DFT results

## amorphous Si3N4 with 4.3 NH2 and 4.3 NH per nm², MoO2Cl2 adsorbed on a full inhibitor layer of trichloro(propyl)silane (bound by Si(nPr)Cl3 + H* → SiC3H7Cl2* + HCl; 2.6 per nm²), 1.16 nm² cell
transition-state theory on optB88-vdW//r2SCAN+rVV10 results
remark: not checked against measurements; one patch of a glass that a learned potential made; the slab has a lower form; with estimated vibrations
lg(k_des/s⁻¹), molecular desorption, T = 250 °C: 11.3
lg(k_des/s⁻¹), molecular desorption, T = 400 °C: 12.5
lg(k_des/s⁻¹), molecular desorption, T = 550 °C: 13.2

## amorphous Al2O3 with 7.2 OH per nm², full inhibitor layer of N,N-dimethylaniline (bound by PhNMe2 → PhNMe2*), 1.11 nm² cell, 0.9 molecules per nm²
transition-state theory on HSE06-D3(BJ)//r2SCAN+rVV10 results
remark: r2SCAN+rVV10 missed its lab check on layers' densities and losses; another form might fill its gaps; one patch of a glass that a learned potential made; the slab has a lower form; this layer may not form
lg(k_des/s⁻¹), molecular desorption, T = 150 °C: 4.0
lg(k_des/s⁻¹), molecular desorption, T = 250 °C: 6.9
lg(k_des/s⁻¹), molecular desorption, T = 350 °C: 8.9
lg(k_des/s⁻¹), molecular desorption, T = 450 °C: 10.3

## amorphous SiO2 with 4.1 OH per nm², (cyclopentadienyl)tris(dimethylamido)hafnium adsorbed on a full inhibitor layer of trimethoxy(propyl)silane (bound by Si(nPr)(OMe)3 + H* → SiC5H13O2* + CH4O; 2.8 per nm²), 1.45 nm² cell
transition-state theory on r2SCAN+rVV10 results
remark: not checked against measurements; one patch of a glass that a learned potential made; the slab has a lower form; with estimated vibrations
lg(k_des/s⁻¹), molecular desorption, T = 150 °C: 12.2

## amorphous HfO2 with 6.7 OH/nm², HfI4 adsorbed on a full inhibitor layer of acetylacetone (enol) (bound by Hacac + OH* → C5H7O2* + H2O; 3.3 per nm²), slab cell with a surface area of 1.19 nm²
transition-state theory on ωB97M-V//r2SCAN+rVV10 results
remark: not checked against measurements; one patch of a glass that a learned potential made; the adsorbed precursor has a lower state, perhaps behind a barrier; with estimated vibrations
lg(k_des/s⁻¹), molecular desorption, T = 150 °C: 11.1
lg(k_des/s⁻¹), molecular desorption, T = 250 °C: 12.4

## amorphous Ta2O5 with 4.7 OH/nm², MoCl5 adsorbed on a full inhibitor layer of (dimethylamino)trimethylsilane (bound by SiMe3(NMe2) + H* → SiC3H9* + C2H7N; 3.9 per nm²), less one molecule per cell,, slab cell with a surface area of 1.27 nm²
transition-state theory on r2SCAN+rVV10 results
remark: not checked against measurements; one patch of a glass that a learned potential made; the slab has a lower form; with estimated vibrations
lg(k_des/s⁻¹), molecular desorption, T = 250 °C: 12.9

## bare W(110), tetrakis(dimethylamido)hafnium adsorbed on a full inhibitor layer of diethyl sulfide (bound by Et2S → C2H5S* + C2H5*; 2.7 per nm²), 1.48 nm² cell
transition-state theory on rev-vdW-DF2//r2SCAN+rVV10 results
remark: not checked against measurements; with estimated vibrations
lg(k_des/s⁻¹), molecular desorption, T = 150 °C: 12.9

## Cl-passivated Si(100)-2×1 with each dimer atom bonded to one Cl, SnCl4 adsorbed, slab cell with a surface area of 1.18 nm²
transition-state theory on HSE06-D3(BJ)//r2SCAN+rVV10 results
remark: not checked against measurements
lg(k_des/s⁻¹), molecular desorption, T = 150 °C: 12.4

## clean ruthenium (0001) surface, dicarbonyl(cyclopentadienyl)cobalt adsorbed on a full inhibitor layer of bis(dimethylamino)dimethylsilane (bound by SiMe2(NMe2)2 → SiC6H17N2* + ½ H2; 1.9 per nm²), slab cell with a surface area of 1.57 nm²
transition-state theory on optB88-vdW//r2SCAN+rVV10 results
remark: not checked against measurements; it binds more strongly between the inhibitors; with estimated vibrations
lg(k_des/s⁻¹), molecular desorption, T = 150 °C: 10.7
lg(k_des/s⁻¹), molecular desorption, T = 250 °C: 11.9
lg(k_des/s⁻¹), molecular desorption, T = 350 °C: 12.8

## hydroxylated monoclinic ZrO2(-111), with 4.5 bridging OH per nm², bis(ethylcyclopentadienyl)ruthenium adsorbed on a full inhibitor layer of (dimethylamino)trimethylsilane (bound by SiMe3(NMe2) + H* → SiC3H9* + C2H7N; 3.0 per nm²), 1.33 nm² cell
transition-state theory on optB88-vdW//r2SCAN+rVV10 results
remark: not checked against measurements; with estimated vibrations
lg(k_des/s⁻¹), molecular desorption, T = 150 °C: 10.5
lg(k_des/s⁻¹), molecular desorption, T = 250 °C: 12.0
lg(k_des/s⁻¹), molecular desorption, T = 350 °C: 13.0

## AlN(0001) with θ(NH2) = 0.75 and θ(NH3) = 0.25 per top-layer Al atom, dicarbonyl(methylcyclopentadienyl)(nitrosyl)molybdenum adsorbed, slab cell with a surface area of 1.00 nm²
transition-state theory on rev-vdW-DF2//r2SCAN+rVV10 results
remark: not checked against measurements; the polar slab has an unscreened field
lg(k_des/s⁻¹), molecular desorption, T = 150 °C: 11.9

## clean C54-TiSi2(001), tetrakis(dimethylamido)hafnium adsorbed on a full inhibitor layer of bis(dimethylamino)dimethylsilane (bound by SiMe2(NMe2)2 → SiC4H12N* + C2H6N*; 1.3 per nm²), slab cell with a surface area of 1.57 nm²
transition-state theory on r2SCAN+rVV10 results
remark: not checked against measurements; the slab has a lower form; with estimated vibrations
lg(k_des/s⁻¹), molecular desorption, T = 150 °C: 12.2

## bare Cu(111), bis(cyclopentadienyl)cobalt adsorbed on a full inhibitor layer of acetic acid (bound by AcOH → C2H3O2* + ½ H2; 6.7 per nm²), 1.48 nm² cell
transition-state theory on rev-vdW-DF2//r2SCAN+rVV10 results
remark: not checked against measurements; with estimated vibrations
lg(k_des/s⁻¹), molecular desorption, T = 150 °C: 12.5